DFT results

Cu (Fm-3m), In on Cu's site at the top of the slip by 1/2[1-10] on (110); r²SCAN; Bader charge of In (on the site nearest the fault plane) 0.44 e; distance from In to its nearest atom (on the site nearest the fault plane) 2.46 Å; Bader charge of In (far from the fault) 0.42 e; distance from In to its nearest atom (far from the fault) 2.611 Å; relaxation volume (far from the fault) 9.6 Å³
bixbyite In2O3 (Ia-3), Mg on In's site next to a vacancy of O, charge +1, on the In site with 6 O at 2.13 to 2.23 Å; r²SCAN; Bader charge of In (mean over 2 atoms 3.3 Å from the defect's centre) 1.86 e; Bader charge of O (one atom 3.4 Å from the defect's centre) -1.27 e; Bader charge of In (one atom 3.6 Å from the defect's centre) 1.92 e; Bader charge of O (one atom 3.6 Å from the defect's centre) -1.27 e; Bader charge of O (one atom 3.7 Å from the defect's centre) -1.27 e; Bader charge of O (one atom 3.8 Å from the defect's centre) -1.27 e